Simulation summary

| Compound | Symmetry | Case | Functional | Remark | Result |
|---|---|---|---|---|---|
| Sc3Ca2Se6 | C2/m | - | DFT (PBEsol) | - | mean atomic volume 23 Å3/atom |
| Ni5Co2Fe3 | P3m1 | Zn_Co center (next to 6 Co and 6 Ni), 25% Zn | N12 | - | N(E) within ~0.4 eV of E_F 1.315 states/eV per atom; spin polarisation in the vicinity of the Fermi level -29.35 %; total spin magnetic moment of the cell 23.44 μB; maximum site-projected spin moment 2.365 μB |
| fluorite-type Sn2Pt | - | (1 1 0) facet, 11.4 Å film | DFT (r2SCAN) | - | WF 4.6 eV |
| TiPt3Si6 | P3m1 | (11-20) surface, 5.7 Å film | v2-sregTM | - | WF 4.6 eV |
| AgNiPt2 | R-3m | (11-20) facet, 4.1 Å film | DFT (r2SCAN) | - | total magnetic moment per atom 0.5 μ_B/atom |
| Ta2S3 | P6322 | Sb substituting for Ta (site 1 of 3), 1 in 24 | hybrid DFT (HSE06) | doubtful: it includes the strain energy of another functional's geometry | substitutional energy 4.4 eV |
| MnAl | Pmma | (100) surface, 14.9 Å film | DFT (r2SCAN) | doubtful | surface energy σ 1.5 J/m² |
| AuPd4Ba2Ge3 | P-4m2 | neutral Va_Ge center (4-fold site), 30-atom cell, from the pure elements | PET-OMAD-S (machine-learned potential) | - | formation energy 0.9 eV |
| CePdGa6 | P4/mmm | Li substituting for Ga (next to 5 Ga), 1 in 24 | DFT (PBEsol) | - | maximum site-projected spin moment 0.348 μB |
| LaCu4P3 | P4/mmm | neutral Cu vacancy, 32-atom cell, from the pure elements | DFT (r2SCAN) | - | formation energy 0.8 eV |
| CuCo6 | C2/m | - | MACE-MPA-0 (machine-learned potential) | - | K_0 191 GPa |
| Pt8Rh | I4/mmm | Pd_Pt center (next to 11 Pt and 1 Rh), 1 in 24 | DFT (r2SCAN) | - | unit-cell parameter a 8.322 Å; length of lattice vector c 3.925 Å; average distance from the impurity site to the 12 nearest atoms 2.775 Å; per-atom volume change ΔV/V_0 -0.129 % |
| Ni3Pt2Y | P6/mmm | - | DFT (r2SCAN) | - | N(E) within ~0.4 eV of E_F 0.784 states/eV per atom |
| GeSiC | I4_1md | (1 0 0) facet, 10.0 Å film | r2SCAN+SOC | - | N(E) within ~0.2 eV of E_F 0.251 states/eV per atom |
| Y2Mg6Ca | P6/mmm | (10-10) facet, 15.6 Å film | rVV10 | - | WF 3.8 eV |
| Sb4Te3 | C2/m | Sn_Sb center (site 4 of 4), 1 in 24 | DFT (LDA) | - | substitutional energy -0.3 eV |